Calculated properties

Compound, Symmetry, Case, Functional, Remark, Result
ZrTiP2Cl2, -, two-dimensional structure, r2SCAN, doubtful, IP 6.77 eV
ZrSnS4, C2/m, "sheet, 3 layers", r2SCAN+rVV10, -, cleavage energy 0.29 J/m²
WMoSe2Te2, Pm, "two-dimensional structure, 1L", HSE06, -, calculated smallest direct gap 1.791 eV
(001)-oriented PdF2-type magnesium difluoride surface, -, t_film = 9.9 Å, PBE, -, IP 8.18 eV
Mo3VS8, Pmm2, -, PBE+D3(BJ), -, cell volume per atom 17.0 Å³ per atom
geikielite (MgTiO3), R-3, "(0001) surface, 4.6 Å film", LDA, -, IP 5.16 eV
YSc2N3, Cmcm, "Ge substituting for N (next to 5 Sc and 1 Y), 1 in 12", LDA, doubtful: it includes the strain energy of another functional's geometry, energy of substitution 6.19 eV
Ir2PtCoSi4, Pm, -, PBEsol, -, cell parameter a 5.377 angstrom; b-axis length 3.348 angstrom; c 6.087 angstrom; crystallographic density Dx 11.38 g/cc; mean nearest-neighbour distance 2.354 angstrom; average distance from Co to its 10 nearest neighbors 2.575 angstrom
(0001)-oriented tellurium surface, P3_121, t_film = 4.0 Å, r2SCAN, -, mean nearest-neighbour distance 2.581 angstrom; vertical distance between the film's topmost and bottommost nuclei 1.300 angstrom; shortest interatomic contact 2.581 angstrom
YCBr, C2/m, "neutral C self-interstitial, 24-atom cell, chemical potentials of the pure elements", r2SCAN, doubtful: it includes the strain energy of another functional's geometry, formation enthalpy 1.97 eV
ZrTiGe2Si2, P2, -, MACE-MPA-0 (machine-learned potential), -, E_form -0.46 eV per atom
niobium sulfide (Nb2S5), Pmmn, "two-dimensional structure, 1L", r2SCAN+rVV10, -, cleavage energy 0.23 J/m²